| Compound | Symmetry | Case | Functional | Remark | Smallest-magnitude principal value of the ¹⁷⁷Hf hyperfine tensor [MHz] | Hafnium-177 hyperfine interaction tensor eigenvalue with the middle absolute value [MHz] | ¹⁷⁷Hf A-tensor eigenvalue of largest magnitude [MHz] |
|---|---|---|---|---|---|---|---|
| monoclinic HfO$_2$ | #14 | Ru substitutional on Hf ($\mathrm{Ru_{Hf}}$), charge +2, spin 1, about C1 symmetry, nucleus: Hf with 7 O at 2.03 to 2.23 Å, 3.43 Å from the atom with the most spin | HSE | hardly checked against measurements for such a metal; the isotropic part lacks core polarization | 4.86 | 5.11 | 7.63 |